Computed values

When Mo2Co3Si (P63/mmc) is calculated with DFT (r2SCAN), the reflectance (450 nm) is 60 %, the reflectance (550 nm) is 62 %, the reflectance (633 nm) is 61 % and the reflectance (650 nm) is 60 %.

When C13H11N3O5 (#4) is calculated with r2SCAN+rVV10, the mean Bader charge (C) is 0.31 e, the mean Bader charge (H) is 0.17 e, the mean Bader charge (O) is -0.84 e and the mean Bader charge (N) is -0.54 e.

When In2S3 (indium(III) sulfide) (#169) is calculated with r2SCAN+rVV10, the mean Bader charge (In) is 1.36 e and the mean Bader charge (S) is -0.91 e.

We ran r2SCAN shifted to the HSE06 gap on Ag5SbS4 (#71) and found that its computed onset above band gap is 0.93 eV, its onset of direct absorption at 10 per μm is 1.53 eV, its direct absorption at 589 nm is 30 per μm and its efficiency of an ideal solar cell 0.5 μm thick by direct absorption is 5.6 %.